Simulation summary

With RPBE//rev-vdW-DF2, we obtain for cyclo[C(CHCH₃)CHCHCHCHCH]* + * → cyclo[C(CHCH₂)CHCHCHCHCH]* + H* over Ru(10-11) a reaction barrier measured from the adsorbed reactant of 0.54 eV.
With optB88-vdW//rev-vdW-DF2, we obtain for the elementary step MoOCl₄* → MoOCl₃* + Cl* on Zn-covered Mo(110) with 14.3 preadsorbed Zn atoms per nm² (surface cell area 1.12 nm²) (remark: the same calculation in rev-vdW-DF2 missed its lab check on clean surfaces' barriers; DFT didn't follow the whole path) a reaction barrier measured from the adsorbed reactant of 0.43 eV and an E_a,app (from the gas-phase reactant) of -2.19 eV.